Simulation summary

## Li₂HgPb [P6₃/mmc, #194]
PBE results
energy of formation: -0.20 eV per atom